Within r²SCAN, with a core hole, PtGaSi (space group F-43m) (element: Pt) is found to have a mean Pt 4f7/2 BE (with core hole) of 72.62 eV and a maximum Pt 4f7/2 BE difference between sites of 0.00 eV.